monoclinic InTlNa2Br4 in P2/m by MACE-MPA-0 (machine-learned potential) (remark: without LO-TO splitting) -> top zone-centre optical mode 141 1/cm